First-principles data

Crystal, Symmetry, Theory, S-site bond length averaged over the 3 nearest neighbours [angstrom]
monoclinic ordered Hf0.75Ti0.25S2, C2/m, DFT (r2SCAN), 2.510